Calculated properties

Ti4PbSb (space group P-6m2) by r²SCAN → density 7.758 g/cc, mean nearest-neighbor separation 2.768 Å, a-axis lattice constant 4.785 Å, lattice parameter c 5.618 Å, mean distance d$_{avg}$ of the 11 nearest atoms from the Pb site 2.958 Å
monoclinic K$_{2}$Li$_{2}$CuPdS$_{4}$ (space group Cm) by r²SCAN → density 3.020 g/cc, mean nearest-neighbor separation 2.509 Å, a-axis lattice constant 8.797 Å, b 3.511 Å, lattice parameter c 13.90 Å, β angle of the conventional unit cell 92.52 degrees
rhombohedral CdGa$_{4}$Sb$_{4}$Se (space group R3m) by r²SCAN → density 5.504 g/cc, mean nearest-neighbor separation 2.616 Å, a-axis lattice constant 4.336 Å, lattice parameter c 53.22 Å, mean distance d$_{avg}$ of the 4 nearest atoms from the Ga site 2.641 Å
rhombohedral Pb$_{3}$Hg$_{2}$Te$_{5}$ (space group R-3m) by r²SCAN → density 8.583 g/cc, mean nearest-neighbor separation 3.162 Å, a-axis lattice constant 4.502 Å, lattice parameter c 54.92 Å, mean distance d$_{avg}$ of the 6 nearest atoms from the Hg site 3.102 Å
orthorhombic BeTl$_{2}$SnTe$_{4}$ (space group Fmm2) by r²SCAN → density 6.855 g/cc, mean nearest-neighbor separation 2.783 Å, a-axis lattice constant 12.13 Å, b 12.20 Å, lattice parameter c 20.57 Å, mean distance d$_{avg}$ of the 4 nearest atoms from the Sn site 2.779 Å
monoclinic MoMnSe$_{4}$ (space group C2/m) by rev-vdW-DF2 → density 6.387 g/cc, mean nearest-neighbor separation 2.476 Å, a-axis lattice constant 13.54 Å, b 3.376 Å, lattice parameter c 5.873 Å, β angle of the conventional unit cell 115.3 degrees
orthorhombic TaCoTe$_{5}$ (space group Cmcm) by r²SCAN+rVV10 → density 7.997 g/cc, mean nearest-neighbor separation 2.601 Å, a-axis lattice constant 3.636 Å, b 13.13 Å, lattice parameter c 15.27 Å, mean distance d$_{avg}$ of the 6 nearest atoms from the Co site 2.536 Å
cubic CN (space group F-43m) by r²SCAN → density 3.441 g/cc, mean nearest-neighbor separation 1.598 Å, a-axis lattice constant 3.690 Å, minimum distance from C to any other atom 1.598 Å